We ran DFT-r2SCAN on a neutral Zr antisite on the Pd site (ZrPd) (site 1 of 4) in YZr2Pd9 (P4/mmm) (24-atom host supercell) and found that its average outward movement of the atoms coordinating the defect site is 0.012 Å and its greatest distance moved by any host atom is 0.039 Å.

When the neutral O vacancy (VO) (1-fold site) in SiBi3O7 (P63) (44-atom host supercell) is calculated with DFT-r2SCAN, the average outward movement of the atoms coordinating the defect site is 0.427 Å and the greatest distance moved by any host atom is 0.427 Å.

We ran DFT-r2SCAN on a neutral Si antisite on the Zn site (SiZn) in SrZn4Si3 (P4/mmm) (32-atom host supercell) and found that its average outward movement of the atoms coordinating the defect site is -0.034 Å and its greatest distance moved by any host atom is 0.119 Å.

When the neutral Ag vacancy (VAg) (14-fold site) in Mg4Au2Ag3 (P-3m1) (36-atom host supercell) is calculated with DFT-r2SCAN (remark: doubtful: the result may have an error that comes from the set-up or the analysis), the average outward movement of the atoms coordinating the defect site is -0.073 Å.

When the neutral Te vacancy (VTe) (site 2 of 2) in Hf5S2Se6Te2 (P3m1) (45-atom host supercell) is calculated with r2SCAN+D3(BJ), the average outward movement of the atoms coordinating the defect site is 0.269 Å and the greatest distance moved by any host atom is 0.315 Å.

When a neutral F vacancy in LuF3 (Pm-3m) (32-atom cell) is calculated with DFT-HSE06, the average outward movement of the atoms coordinating the defect site is -0.019 Å and the greatest distance moved by any host atom is 0.019 Å.

When the neutral Pd vacancy (VPd) in ZrPd3 (Pm-3m) (32-atom host supercell) is calculated with DFT-r2SCAN, the average outward movement of the atoms coordinating the defect site is -0.029 Å and the greatest distance moved by any host atom is 0.061 Å.

We ran DFT-PBEsol on a neutral Au antisite on the Bi site (AuBi) (next to 6 Au and 1 Ge) in Au4GeBi2 (P21/m) (28-atom host supercell) and found that its average outward movement of the atoms coordinating the defect site is -0.126 Å and its greatest distance moved by any host atom is 0.345 Å.

We ran DFT-r2SCAN on the neutral Sc vacancy (VSc) (8-fold site) in Sc5As3 (P63/mcm) (48-atom host supercell) and found that its average outward movement of the atoms coordinating the defect site is -0.028 Å and its greatest distance moved by any host atom is 0.189 Å.

When the neutral Hf vacancy (VHf) (site 1 of 2) in Hf2Zr2TiN5 (I4mm) (50-atom host supercell) is calculated with DFT-r2SCAN, the average outward movement of the atoms coordinating the defect site is 0.110 Å and the greatest distance moved by any host atom is 0.128 Å.

We ran DFT-r2SCAN on the neutral Se vacancy (VSe) (site 5 of 6) in MgPb3Sn2Se6 (P3m1) (36-atom host supercell) and found that its average outward movement of the atoms coordinating the defect site is -0.121 Å and its greatest distance moved by any host atom is 0.246 Å.

We ran DFT-r2SCAN on the neutral Ta vacancy (VTa) (15-fold site) in Ta4Cr3 (P6/mmm) (28-atom host supercell) and found that its average outward movement of the atoms coordinating the defect site is 0.007 Å and its greatest distance moved by any host atom is 0.136 Å.

When the neutral C vacancy (Vac(C)) (next to 6 Ti) in Ti3VC2P2 (P3m1) (32-atom host supercell) is calculated with DFT-r2SCAN, the average outward movement of the atoms coordinating the defect site is 0.070 Å and the greatest distance moved by any host atom is 0.072 Å.

We ran DFT-r2SCAN on a neutral Ca antisite on the Sn site (CaSn) in CaSnN2 (R-3m) (28-atom host supercell) and found that its average outward movement of the atoms coordinating the defect site is 0.137 Å and its greatest distance moved by any host atom is 0.138 Å.

When the neutral Ni vacancy (VNi) (site 1 of 4) in Sc3Ni8In (P3m1) (36-atom host supercell) is calculated with DFT-r2SCAN, the average outward movement of the atoms coordinating the defect site is -0.019 Å and the greatest distance moved by any host atom is 0.041 Å.

We ran DFT-r2SCAN on a neutral Se antisite on the Cr site (SeCr) in Cr4GeSe8 (F-43m) (26-atom host supercell) and found that its average outward movement of the atoms coordinating the defect site is 0.091 Å and its greatest distance moved by any host atom is 0.120 Å.